Computed values

δ-titanium hydride, -2.25% equibiaxial strain in (110), other strain components zero / DFT-PBE / density of states within about 0.2 eV of the Fermi energy 0.530 states/eV per atom / average electron speed at the Fermi level 1.989 10⁵ m/s / strain-induced change in total energy 6.289 meV/atom / mean in-plane stress (negative in compression) -6.830 GPa
Li2MnCoAs2 [P-4m2], +1.2% biaxial strain in the (001) plane / DFT-PBE (remark: doubtful) / density of states within about 0.2 eV of the Fermi energy 0.555 states/eV per atom / spin polarization near the Fermi level 0.70 % / largest local magnetic moment (spin contribution) 2.487 Bohr magnetons / strain-induced change in total energy 1.439 meV/atom / mean in-plane stress (negative in compression) 1.341 GPa
SnGe [P3m1, #156], (0001) biaxial strain, ε = -2.4% / AM05 / density of states within about 0.2 eV of the Fermi energy 0.127 states/eV per atom
Cd2OTe [P3m1, #156], P = 2 GPa / PBEsol+D3(BJ) / density of states within about 0.2 eV of the Fermi energy 0.255 states/eV per atom
Fe2RhPd3Ni2 [Pmmm, #47] / optB88-vdW / density of states within about 0.2 eV of the Fermi energy 0.764 states/eV per atom / spin polarization near the Fermi level -41.35 % / largest local magnetic moment (spin contribution) 3.102 Bohr magnetons
MnCoS [F-43m] / RPBE / density of states within about 0.2 eV of the Fermi energy 0.650 states/eV per atom / average electron speed at the Fermi level 2.381 10⁵ m/s / spin polarization near the Fermi level 99.64 % / largest local magnetic moment (spin contribution) 3.291 Bohr magnetons
Ti2AlN MAX phase, (0001) biaxial strain, ε = -0.8% / DFT-r2SCAN / density of states within about 0.2 eV of the Fermi energy 0.453 states/eV per atom
In4Sn [C2/m, #12], (001) biaxial strain, ε = +1.5% / DFT-PBE / density of states within about 0.2 eV of the Fermi energy 0.478 states/eV per atom / mean in-plane stress (negative in compression) 1.025 GPa
AlAgTe2 [P-421m] / LAK / density of states within about 0.2 eV of the Fermi energy 0.052 states/eV per atom
CuC2N2Se2 [P-1, #2], in the CuC2N2S2 lattice / DFT (LDA) / density of states within about 0.2 eV of the Fermi energy 0.463 states/eV per atom / largest local magnetic moment (spin contribution) 0.000 Bohr magnetons
CaF2-type nickel disilicide / rSCAN / density of states within about 0.2 eV of the Fermi energy 0.273 states/eV per atom / average electron speed at the Fermi level 6.789 10⁵ m/s
InNaO [P4/mmm, #123], (001) biaxial strain, ε = -1.2% / DFT-PBEsol / density of states within about 0.2 eV of the Fermi energy 0.220 states/eV per atom / average electron speed at the Fermi level 5.665 10⁵ m/s / strain-induced change in total energy 1.631 meV/atom / mean in-plane stress (negative in compression) -1.244 GPa
NiCu2Zn [P4/mmm] / DFT-r2SCAN / density of states within about 0.2 eV of the Fermi energy 0.274 states/eV per atom / average electron speed at the Fermi level 6.562 10⁵ m/s
Mn3Ir [P63/mmc, #194], +4.5% [1-100] uniaxial strain / DFT-PBEsol / density of states within about 0.2 eV of the Fermi energy 1.091 states/eV per atom
MoReS4, two-dimensional crystal, +1% in-plane biaxial strain / PBE+SOC / density of states within about 0.2 eV of the Fermi energy 0.586 states/eV per atom
Ga2AlSb3 [C2/m, #12], +2% equibiaxial strain in (001), other strain components zero / DFT-PBEsol / density of states within about 0.2 eV of the Fermi energy 0.358 states/eV per atom / strain-induced change in total energy 8.079 meV/atom / mean in-plane stress (negative in compression) 2.796 GPa
NbSSe, two-dimensional crystal / DFT-r2SCAN / density of states within about 0.2 eV of the Fermi energy 0.918 states/eV per atom
TiWC [P3m1, #156], +2% equibiaxial strain in (10-10), other strain components zero / DFT-r2SCAN / density of states within about 0.2 eV of the Fermi energy 0.236 states/eV per atom / average electron speed at the Fermi level 2.307 10⁵ m/s / strain-induced change in total energy 17.68 meV/atom / mean in-plane stress (negative in compression) 10.97 GPa
Li2AgSn [F-43m, #216] / DFT-PBE / density of states within about 0.2 eV of the Fermi energy 0.257 states/eV per atom / average electron speed at the Fermi level 10.33 10⁵ m/s
CsCl-type CuZr, (111) biaxial strain, ε = +3% / DFT-PBE (remark: doubtful) / density of states within about 0.2 eV of the Fermi energy 1.218 states/eV per atom
Ta3Nb5 [Pmmm, #47], in the Ta3Mo5 lattice / DFT-r2SCAN / density of states within about 0.2 eV of the Fermi energy 1.247 states/eV per atom
Sc2Ni2Sn [P4/mbm, #127] / DFT-r2SCAN / density of states within about 0.2 eV of the Fermi energy 0.608 states/eV per atom
GaAlSe3 [Imma, #74] / optB88-vdW / density of states within about 0.2 eV of the Fermi energy 0.243 states/eV per atom
Mn4Se3Te, two-dimensional crystal / DFT-PBEsol / density of states within about 0.2 eV of the Fermi energy 0.504 states/eV per atom / spin polarization near the Fermi level 37.66 % / largest local magnetic moment (spin contribution) 1.553 Bohr magnetons